DFT results

compound, space group, case, functional, remark, result
Ti₂Al, -, "(010)-oriented film, ≈9-Å-thick layer", HSE06, -, electron work function 4.5 eV
Hf₂NbPd₁₅Si₃, Cmmm, -, PET-OMAD-S (machine-learned potential), -, atomic volume 15 Å^3/atom
Mg₃HgTe₂Se₂, Cmm2, -, WC, -, atomic volume 31 Å^3/atom
CsNaHgF₆, P312, -, PBEsol, -, lowest optical phonon frequency at Γ (imaginary shown as negative) 16.57 1/cm
KLi₂F₃ (100) surface, I4/mmm, d_slab = 7.5 Å, r2SCAN, -, ionisation energy 7.5 eV
SnPt4S7Se3, P3m1, "Al substituting for Pt (site 3 of 4), 1 in 12", rev-vdW-DF2, -, ΔE_sub -1.5 eV
K₂Pd₃Te₄ (001) surface, Fmmm, d_slab = 6.7 Å, mTASK, -, conduction band minimum below the vacuum level 2.0 eV
Mg₃CdIr₄Rh₄Al₄, P4̄3m, -, PBEsol, doubtful, mean density of states in a window of roughly ±0.4 eV centred on EF 0.359 states/eV per atom
wadsleyite (dimagnesium silicate), Imma, "iron on the magnesium site (Fe_Mg) (site 2 of 3), 1/16 substitution", r²SCAN+rVV10, -, computed HOMO-LUMO gap 1.462 eV
HfZr₂Ni₄Ge₂Si₂, Immm, -, r²SCAN+rVV10, -, mean density of states in a window of roughly ±0.4 eV centred on EF 0.371 states/eV per atom; formation energy referenced to the Immm phases of Zr₃Ni₄Ge₂Si₂ and Hf₃Ni₄Ge₂Si₂ 14.17 meV atom⁻¹
Ti₄Pt₄GeSi₃, I4̄2m, "antimony on the silicon site (Sb_Si) (site 2 of 2), 1/6 substitution", r2SCAN, -, ΔE_sub 1.3 eV
VNbO₄, C2/c, "neutral oxygen vacancy defect (Va_O) (3-fold site), 24-atom cell, μi = μi(pure element)", HSE06, -, defect formation energy 4.2 eV
CdZn₄O₅, Imm2, "arsenic on the oxygen site (As_O) (next to 2 Cd and 2 Zn), 1/15 substitution", r²SCAN+D3(BJ)-ATM, -, computed largest energy gap near the Fermi level 0.315 eV; computed HOMO-LUMO gap 0.315 eV
Y2Ni2Se, R-3m, -, PBEsol, -, atomic volume 20 Å^3/atom
RhPd₃Ge₄, Pm, -, OFR2, -, mean density of states in a window of roughly ±0.4 eV centred on EF 0.289 states/eV per atom
Al₂AsBi (110) surface, I4̄2d, d_slab = 4.3 Å, TPSS, doubtful: it includes the strain energy of another functional's geometry, γ_surf 0.4 J m-2